According to HSE06 hybrid DFT, the (10-10) surface of In3P2As [P63mc] (7.3 Å film) has an electron affinity (EA) of 3.74 eV.

At the PET-OMat-S (machine-learned potential) level, Sr<sub>3</sub>Sn<sub>12</sub>P<sub>2</sub>Se<sub>13</sub> [P1, no. 1] (close pair) (remark: doubtful: the cells may differ in a second way, such as a distortion that only some of them made, so their differences needn't come from the stated change) shows an E(pair) − E(isolated defects) of 0.002 eV.